Computed values

- a-InZnO (In:Zn = 2:1), O atom (neighbours In at 2.04 Å (which has 6 O), In at 2.05 Å (5 O), In at 2.11 Å (5 O)), melt-quench model no. 8, without defects, 1 eV smearing, energy calibration from the experimental ZnO peak position: LAK with a full core hole on r2SCAN geometries (remark: not checked against measurements; a learned potential made the glass) O K-edge absorption cross section at the 1st of 2 peaks 0.74 Mb, O K-edge XANES peak height (absolute cross section, 2nd of 2 peaks) 0.96 Mb